Relaxed structures from a DFT study of Zn2SnO4 (P4122) with Ta on 12.5% of the Zn sites (3.1×10²¹ cm⁻³); periodic array of neutral dopants, site beside 6 O, at the undoped r2SCAN lattice

They can include metastable forms, forms that only their symmetry keeps from distorting, and reference structures, such as a clean host or a free molecule. Many lattices were held, and may come from another functional.

A doped cell (Sn4TaZn7O16), relaxed in r2SCAN on the undoped crystal's lattice:
{"group": "C2", "cell": {"a": 8.673, "b": 8.673, "c": 8.615, "beta": 90.0}, "sites": [["O", "4c", 0.1089, 0.3623, 0.377], ["O", "4c", 0.1159, 0.12, 0.1318], ["O", "4c", 0.1177, 0.1331, 0.6207], ["O", "4c", 0.1213, 0.6364, 0.1128], ["O", "4c", 0.1233, 0.8817, 0.886], ["O", "4c", 0.1297, 0.3615, 0.8732], ["O", "4c", 0.1311, 0.8763, 0.3621], ["O", "4c", 0.1434, 0.6056, 0.6069], ["Sn", "4c", 0.1219, 0.6442, 0.8603], ["Sn", "4c", 0.1351, 0.3669, 0.6176], ["Ta", "2a", 0, 0.2408, 0], ["Zn", "2b", 0, 0.7468, 0.5], ["Zn", "4c", 0.1148, 0.1088, 0.3839], ["Zn", "4c", 0.1162, 0.8799, 0.1245], ["Zn", "4c", 0.2453, 0.5054, 0.2529]]}

A doped cell at another concentration (32 O, 8 Sn, 1 Ta and 15 Zn atoms, net moment 0.9 μB), relaxed in r2SCAN on the undoped crystal's lattice:
56
Lattice="6.133 6.133 0 -6.133 6.133 0 0 6.133 8.6148" pbc="T T T"
Zn 0.033 7.51 0.018
Sn -3.032 7.558 0.018
O -1.549 6.199 0.074
O -1.57 9.017 0.092
O -1.175 3.181 0.153
O 5.262 5.647 0.175
Zn 1.488 4.542 1.088
Zn 1.481 10.69 1.064
O -0.048 1.58 2.067
O -2.919 7.723 2.083
O -0.046 7.7 2.106
Sn -1.473 3.112 2.181
O -2.958 4.586 2.231
Zn -1.364 6.142 2.166
O 3.229 7.736 2.162
Sn -1.415 9.207 2.16
O -2.923 10.707 2.208
Zn -1.429 12.254 2.216
O -0.051 4.587 2.294
O -0.018 10.655 2.338
Zn -4.543 7.693 3.248
Zn 1.572 7.71 3.234
O -1.6 9.334 4.229
O 4.548 9.358 4.248
Zn 0.008 4.781 4.314
O -1.574 6.084 4.258
Sn -3.076 10.829 4.295
Zn -0.005 10.864 4.336
Sn 3.055 10.851 4.308
O -1.567 12.201 4.272
O 1.548 12.205 4.347
O 1.585 6.101 4.382
O 1.595 9.327 4.428
O -4.561 9.353 4.356
Zn -1.637 7.699 5.353
Zn -1.573 13.831 5.368
O -6.016 10.714 6.348
Zn 1.467 6.121 6.438
O -3.176 10.688 6.378
O 0.093 10.705 6.382
O 2.966 10.679 6.401
Zn 1.345 12.3 6.429
O 2.815 13.81 6.384
Sn 1.441 15.321 6.438
Sn 1.465 9.216 6.469
O 0.01 13.861 6.532
O 0.004 7.718 6.552
O 2.917 7.702 6.557
Zn 4.638 10.545 7.446
Zn -1.52 10.772 7.514
O 1.512 8.963 8.546
O 1.538 12.267 8.547
O 1.64 15.173 8.513
Ta -0.24 7.438 8.6
O -4.566 12.376 8.568
Sn 3.101 13.595 8.563

A doped cell (16 O, 4 Sn, 1 Ta and 7 Zn atoms, net moment 0.9 μB), relaxed in r2SCAN on the undoped crystal's lattice:
28
Lattice="6.133 0 0 0 6.133 0 0 0 8.6148" pbc="T T T"
Sn 3.066 1.284 0
Ta 0 1.382 0
O 4.805 6.045 0.008
O 4.778 2.983 0.114
Zn 1.486 4.486 1.157
O 0.066 1.626 2.059
Zn 4.737 0.031 2.241
Sn 4.677 3.099 2.183
O 3.176 4.565 2.221
O 3.362 1.548 2.301
O 6.024 4.606 2.273
Zn 1.662 1.585 3.289
O 4.57 3.251 4.253
Zn 0 4.744 4.307
Sn 3.066 4.725 4.307
O 1.548 6.07 4.319
O 4.585 6.07 4.295
O 1.563 3.251 4.362
Zn 4.471 1.585 5.326
O 2.771 1.548 6.314
O 0.109 4.606 6.342
Zn 1.396 0.031 6.374
Sn 1.456 3.099 6.432
O 2.957 4.565 6.394
O 6.067 1.626 6.556
Zn 4.646 4.486 7.457
O 1.355 2.983 8.501
O 1.328 6.045 8.607

A doped cell (16 O, 4 Sn, 1 Ta and 7 Zn atoms, net moment 0.9 μB), relaxed in r2SCAN on the undoped crystal's lattice:
28
Lattice="6.133 0 0 0 6.133 0 0 0 8.6148" pbc="T T T"
O 4.955 3.104 0.163
O 5.283 5.659 0.236
Zn 1.408 4.534 1.061
O 6.111 1.579 2.077
O 3.248 1.612 2.153
Sn 4.687 3.113 2.194
O 3.183 4.594 2.202
Zn 4.718 6.131 2.227
O 6.118 4.536 2.396
Zn 1.61 1.582 3.244
O 4.529 3.224 4.26
Sn 3.04 4.71 4.287
O 4.554 6.076 4.278
O 1.577 3.215 4.395
Zn 6.126 4.765 4.352
O 1.562 6.096 4.357
Zn 4.487 1.571 5.343
Zn 1.44 0.016 6.405
O 2.809 1.557 6.385
Sn 1.462 3.075 6.449
O 0.131 4.589 6.36
O 2.977 4.556 6.402
O 6.102 1.598 6.556
Zn 4.634 4.5 7.453
O 1.575 2.814 8.526
O 1.564 0.059 8.55
Sn 3.164 1.326 8.561
Ta 5.937 1.291 8.608
